First-principles data

PBE gives intermetallic TaWCo$_{6}$ in P$\bar{6}$m2 (spins ferromagnetic) a net magnetization of 0.21 Bohr magnetons per atom.
HSE06 predicts that vanadium chromium oxide (V$_{3}$CrO$_{8}$) in Cmmm has a net magnetization of 0.42 Bohr magnetons per atom.
r2SCAN predicts that lithium cobalt fluoride (Li$_{4}$CoF$_{7}$) in F$\bar{4}$3m has a net magnetization of 0.33 Bohr magnetons per atom.
WC gives intermetallic Fe$_{3}$Zn in Pm$\bar{3}$m (on the lattice of Fe3Ag) (remark: doubtful) a net magnetization of 1.88 Bohr magnetons per atom.
PBEsol predicts that intermetallic Hf$_{2}$FePt$_{3}$ in R$\bar{3}$m has a net magnetization of 0.31 Bohr magnetons per atom.
revPBE predicts that manganese iron boride (MnFeB$_{8}$) in P2/m has a net magnetization of 0.05 Bohr magnetons per atom.
LDA predicts that MgMnGe2N4 in Cm has a net magnetization of 0.61 Bohr magnetons per atom.
PBEsol predicts that ZrCrCN in R3m (-0.5% biaxial strain in the (0001) plane) (remark: not the ground state) has a net magnetization of 0.53 Bohr magnetons per atom.
LDA predicts that Co3GaN in Pm-3m has a net magnetization of 0.36 Bohr magnetons per atom.
PBEsol predicts that CdI2-type FeI$_{2}$ has a net magnetization of 0.00 Bohr magnetons per atom.
r2SCAN gives sodium iron oxide (NaFe$_{11}$O$_{17}$) in Cm a net magnetization of 0.17 Bohr magnetons per atom.
PBEsol+U gives rhombohedral FeF$_{3}$ (+2.25% shear strain between [11-20] and [1-100]) a net magnetization of 0.00 Bohr magnetons per atom.